Computed values

crystal, symmetry, method, result
Mn3VF8, Cmmm, r2SCAN+U, theoretical density 3.90 g/cm^3; energy relative to the most stable decomposition products 1 meV atom⁻¹
Ti3InN, Pm-3m, r2SCAN meta-GGA, net magnetic moment μ 0.00 μB per atom
NbRuGe, Ima2, r2SCAN meta-GGA, formation energy per atom -0.47 eV atom⁻¹
Al4CO4, #36, r2SCAN meta-GGA, net magnetic moment μ 0.00 μB per atom
Li2FeN2, #72, r2SCAN linear response, linear-response magnon bandwidth W 314 meV; Curie-Weiss temperature from linear response -1950 K; spin-wave velocity v_sw from linear-response theory 117.2 km s⁻¹
K2TiS3, #63, r2SCAN meta-GGA, atomic volume 26.6 Å³ per atom
ordered Mg0.8Cd0.2S, #139, HSEsol, atomic volume 17.8 Å³ per atom
Cs5Te3, I4/m, r2SCAN+rVV10, calculated bandgap 0.70 eV
Ag2CdSe2, #36, r2SCAN+rVV10, formation energy per atom -0.26 eV atom⁻¹
ZnMn2F6, #12, r2SCAN meta-GGA, largest atom-resolved magnetic moment 4.23 μB; spontaneous magnetization 0.52 T; energy gain of the FM state over the most stable alternative spin configuration -16 meV per magnetic atom
BaLu2MgO5, #62, HSE06 hybrid DFT, calculated bandgap 5.08 eV
ThPdSn, F-43m, r2SCAN meta-GGA, atomic volume 26.0 Å³ per atom